DFT results

Within r2SCAN, AlGaZnSe4 (I-4) is found to have an enthalpy of formation of -0.9 eV per atom.
Sr2ZnPdO5 (Cmc21) was studied in r2SCAN, where its enthalpy of formation equals -1.9 eV per atom.
Within r2SCAN, beta-PbO2 (P42/mnm) is found to have an enthalpy of formation of -1.0 eV per atom. Experimentally, PbO2 (P42/mnm) has a formation enthalpy of -277.4 kJ/mol (plattnerite, 298.15 K).
Within r2SCAN, OsPr3O7 (Cmcm) is found to have an enthalpy of formation of -2.9 eV per atom.
Ru2CaBa3O9 (P63/mmc) was studied in r2SCAN, where its enthalpy of formation equals -2.4 eV per atom.
LaYO4 (Cm) was studied in r2SCAN, where its enthalpy of formation equals -3.2 eV per atom.
parkerite-type Bi2Rh3S2 was studied in r2SCAN, where its enthalpy of formation equals -0.4 eV per atom.
H-type La2Si2O7 was studied in r2SCAN, where its enthalpy of formation equals -3.5 eV per atom.
Within r²SCAN+rVV10, Ba2GeS4 (Pnma) is found to have an enthalpy of formation of -1.7 eV per atom.
Within r²SCAN+rVV10, Au2BaGeSe3S (P1) is found to have an enthalpy of formation of -0.8 eV per atom.
α-P3N5 (C2/c) was studied in r2SCAN, where its enthalpy of formation equals -0.4 eV per atom. When P3N5 (phase not stated) is measured, the formation enthalpy is -298 kJ/mol.
Within r2SCAN, TiLi2SiO5 (P4/nmm) is found to have an enthalpy of formation of -2.9 eV per atom.
Within r2SCAN, Bi3Al5S12 (Ia-3d) is found to have an enthalpy of formation of -0.9 eV per atom.
AlInS3 (Cmc21) was studied in r²SCAN+rVV10, where its enthalpy of formation equals -1.0 eV per atom.
Within r2SCAN, La2Ti2SiO9 (C2/m) is found to have an enthalpy of formation of -3.5 eV per atom.
Within r2SCAN, Gd3BiO7 (Cmcm) is found to have an enthalpy of formation of -2.9 eV per atom.
GdRbSe2 (R-3m) was studied in r²SCAN+rVV10, where its enthalpy of formation equals -2.0 eV per atom.
InAsO4·H2O (P-1) was studied in r2SCAN, where its enthalpy of formation equals -1.4 eV per atom.
Sr4FeRuO8 (Cmmm) was studied in r²SCAN+U, where its enthalpy of formation equals -2.5 eV per atom.
Within r2SCAN, Pa2Ni3ZnGe4 (P-4m2) is found to have an enthalpy of formation of -0.5 eV per atom.
ZrIr (Cmcm) was studied in r2SCAN, where its enthalpy of formation equals -1.0 eV per atom.
Within r2SCAN, SrBiO5N (Cm) is found to have an enthalpy of formation of -1.5 eV per atom.
Li8CoO6 (P63cm) was studied in r²SCAN+U, where its enthalpy of formation equals -1.9 eV per atom.
Within r2SCAN, Ba5Ir2O9 (P321) is found to have an enthalpy of formation of -2.2 eV per atom.
Within r2SCAN, ScY5N6 (C2/m) is found to have an enthalpy of formation of -2.0 eV per atom.
Within r2SCAN, spinel Ir2CuS4 is found to have an enthalpy of formation of -0.5 eV per atom.
Within r²SCAN+rVV10, CeTeCl (P4/nmm) is found to have an enthalpy of formation of -2.2 eV per atom.
K3As2Br9 (P63/m) was studied in r²SCAN+rVV10, where its enthalpy of formation equals -1.1 eV per atom.
Within r2SCAN, AlYTeO6 (P-31c) is found to have an enthalpy of formation of -2.6 eV per atom.
RuZrGe (Ima2) was studied in r2SCAN, where its enthalpy of formation equals -0.9 eV per atom.
Within r2SCAN, Sr2MgWO6 (I4/m) is found to have an enthalpy of formation of -3.0 eV per atom.
Er2Mn2O7 (Fd-3m) was studied in r²SCAN+U, where its enthalpy of formation equals -3.0 eV per atom.